Simulation summary

compound & symmetry & system & method & result \\
\hline
Y2SiTe & No. 166 & pair: Si Te & PET-MAD scaled to r²SCAN, in a cluster expansion on structures that the potential relaxed and DFT didn't & disordering temperature by a learned potential's cluster expansion, scaled to DFT 1050 K; temperature of full disorder by a learned potential's cluster expansion, scaled to DFT 1100 K; share of antisites at 1000 K by a learned potential's cluster expansion, scaled to DFT 9.5 %; ordering energy by a learned potential's cluster expansion, scaled to DFT 45 meV per atom \\
In3S4 & No. 166 & - & r²SCAN, for the best-conducting or the mean polarisation & photon energy at which transitions between bands give an ε2 of 1 for the best-conducting or the mean polarisation 2.45 eV; energy of the lowest plasmon for the best-conducting or the mean polarisation 1.43 eV \\
MgMnTiS4 & No. 74 & - & r2SCAN & energy of formation -1.4 eV per atom \\
(112)-oriented Ir3Si surface & No. 140 & - & r2SCAN & surface energy 2.7 J/m² \\